DFT results

When LaCuTe2 (P-421m) is calculated with r2SCAN+rVV10, the band centre from the valence band top (filled shells, Te 5s) is -10.70 eV, the electrons per atom (filled shells, Te 5p) is 4.6 and the band centre from the valence band top (filled shells, Te 5p) is -2.36 eV.

When CsInSnCl6 (P312) is calculated with r2SCAN+rVV10, the band centre from the valence band top (filled shells, Sn 5s) is -4.19 eV, the electrons per atom (filled shells, Sn 5p) is 1.3, the electrons per atom (filled shells, Cl 3p) is 5.5 and the band centre from the valence band top (filled shells, Cl 3p) is -2.38 eV.

When SrCa3Pb2Te6 (C2/m) is calculated with r2SCAN+rVV10, the band centre from the valence band top (filled shells, Te 5p) is -1.51 eV.

When In4CrCl6 (P4/mnc) is calculated with r2SCAN+U+rVV10, the band centre from the valence band top (filled shells, Cl 3p) is -3.79 eV.

We ran r2SCAN+U+rVV10 on RbCeCo2Cl8 (R-3) and found that its band centre from the valence band top (filled shells, Co 3d) is -4.45 eV, its electrons per atom (filled shells, Cl 3p) is 5.5 and its band centre from the valence band top (filled shells, Cl 3p) is -3.50 eV.

When Tl2MnSnTe4 (I-42m) is calculated with r2SCAN+rVV10, the band centre from the valence band top (filled shells, Sn 5s) is -7.99 eV, the electrons per atom (filled shells, Sn 5p) is 2.3, the electrons per atom (filled shells, Te 5s) is 1.8, the band centre from the valence band top (filled shells, Te 5s) is -10.79 eV, the electrons per atom (filled shells, Te 5p) is 4.4 and the band centre from the valence band top (filled shells, Te 5p) is -2.14 eV.

We ran r2SCAN+rVV10 on Bi4MnS7 (C2/m) and found that its band centre from the valence band top (filled shells, S 3p) is -2.86 eV.

We ran r2SCAN+rVV10 on Rb3KU2Se6 (C2/m) and found that its band centre from the valence band top (filled shells, U 5f) is -0.78 eV, its electrons per atom (filled shells, Se 4p) is 4.7 and its band centre from the valence band top (filled shells, Se 4p) is -2.18 eV.

We ran r2SCAN+rVV10 on K2PdWS4 (Fddd) and found that its band centre from the valence band top (filled shells, S 3p) is -3.55 eV.

When LiCuPuSe3 (Cmcm) is calculated with r2SCAN, the band centre from the valence band top (filled shells, Se 4p) is -2.55 eV.

When Hg2PuCl8 (P-1) is calculated with r2SCAN+rVV10, the band centre from the valence band top (filled shells, Cl 3p) is -1.84 eV.

We ran r2SCAN+rVV10 on Cs3SnGe2Cl9 (P-3m1) and found that its band centre from the valence band top (filled shells, Ge 4s) is -7.40 eV, its electrons per atom (filled shells, Ge 4p) is 1.6, its electrons per atom (filled shells, Cl 3p) is 5.5 and its band centre from the valence band top (filled shells, Cl 3p) is -4.27 eV.

We ran r2SCAN+U on RbK2NpCl6 (P21/c) and found that its band centre from the valence band top (filled shells, Np 5f) is -0.26 eV, its electrons per atom (filled shells, Cl 3p) is 5.6 and its band centre from the valence band top (filled shells, Cl 3p) is -3.10 eV.

When Ba2MnZrTe5 (Cmc21) is calculated with r2SCAN+rVV10, the band centre from the valence band top (filled shells, Te 5s) is -10.46 eV, the electrons per atom (filled shells, Te 5p) is 4.9 and the band centre from the valence band top (filled shells, Te 5p) is -2.03 eV.

We ran r2SCAN on Ag9GaSe6 (P213) and found that its band centre from the valence band top (filled shells, Se 4p) is -2.81 eV.

We ran r2SCAN+rVV10 on Rb2LiLuBr6 (Fm-3m) and found that its band centre from the valence band top (filled shells, Br 4p) is -1.37 eV.

When Hg3In4I4 (P-1) is calculated with r2SCAN+rVV10, the band centre from the valence band top (filled shells, I 5p) is -2.68 eV.

We ran r2SCAN+rVV10 on PaHCl6 (P-1) and found that its band centre from the valence band top (filled shells, Cl 3p) is -1.39 eV.

We ran r2SCAN+rVV10 on Cs4Y3ScTe8 (R-3m) and found that its band centre from the valence band top (filled shells, Te 5s) is -10.26 eV, its electrons per atom (filled shells, Te 5p) is 4.9 and its band centre from the valence band top (filled shells, Te 5p) is -1.71 eV.

We ran r2SCAN+rVV10 on K3PaSe8 (I-42m) and found that its band centre from the valence band top (filled shells, Se 4p) is -2.53 eV.

We ran r2SCAN+rVV10 on CsTlTeSe3 (Cmcm) and found that its band centre from the valence band top (filled shells, Te 5s) is -12.47 eV, its electrons per atom (filled shells, Te 5p) is 3.4, its electrons per atom (filled shells, Se 4p) is 4.6 and its band centre from the valence band top (filled shells, Se 4p) is -2.19 eV.

When K2LaInI6 (R3) is calculated with r2SCAN+rVV10, the band centre from the valence band top (filled shells, In 5s) is -2.61 eV, the electrons per atom (filled shells, In 5p) is 1.0, the electrons per atom (filled shells, I 5p) is 5.4 and the band centre from the valence band top (filled shells, I 5p) is -1.86 eV.

When K2NaLaBr6 (P21/c) is calculated with r2SCAN+rVV10, the band centre from the valence band top (filled shells, Br 4p) is -0.78 eV.

We ran r2SCAN on AgAsS (Pnma) and found that its band centre from the valence band top (filled shells, S 3p) is -3.87 eV.

We ran r2SCAN+rVV10 on CsEr2Ag3Te5 (Cmcm) and found that its band centre from the valence band top (filled shells, Te 5s) is -11.24 eV, its electrons per atom (filled shells, Te 5p) is 4.8 and its band centre from the valence band top (filled shells, Te 5p) is -2.62 eV.

We ran r2SCAN+rVV10 on AgBiSnTe3 (P21/m) and found that its band centre from the valence band top (filled shells, Sn 5s) is -6.10 eV, its electrons per atom (filled shells, Sn 5p) is 1.9, its electrons per atom (filled shells, Te 5s) is 1.8, its band centre from the valence band top (filled shells, Te 5s) is -10.86 eV, its electrons per atom (filled shells, Te 5p) is 4.4 and its band centre from the valence band top (filled shells, Te 5p) is -2.32 eV.

When Y3Ag4MnS8 (C2/m) is calculated with r2SCAN, the band centre from the valence band top (filled shells, S 3p) is -2.83 eV.

When K2Na3GaBr6 (C2/m) is calculated with r2SCAN+rVV10, the band centre from the valence band top (filled shells, Br 4p) is -1.89 eV.

We ran r2SCAN+rVV10 on Tl2MgBrCl3 (Immm) and found that its band centre from the valence band top (filled shells, Cl 3p) is -1.80 eV.

We ran r2SCAN+rVV10 on RbVPS5 (C2/m) and found that its band centre from the valence band top (filled shells, S 3p) is -3.03 eV.

When Na2BaCeSe4 (P2/m) is calculated with r2SCAN+rVV10, the band centre from the valence band top (filled shells, Se 4p) is -1.29 eV.

When BaIn2P2 (P21/c) is calculated with r2SCAN+rVV10, the band centre from the valence band top (filled shells, P 3p) is -2.24 eV.